| compound | space group | method | result | experiment |
|---|---|---|---|---|
| Cs3F9Pb2 | R3m, no. 160 | r2SCAN+rVV10 | calculated bandgap energy 2.11 eV | - |
| Rh2SnV | Fm-3m, no. 225 | DFT-PBE | calculated bandgap energy 0.00 eV | - |
| BiMnO3 | C2/c | r2SCAN+U fit to orders, Monte Carlo | Curie temperature from energy mapping 273 K | Curie temperature 106 K (monoclinic C2/c) |
| beryllium carbonate (BeCO3) | P63/m, no. 176 | r2SCAN+rVV10 | calculated bandgap energy 4.44 eV | - |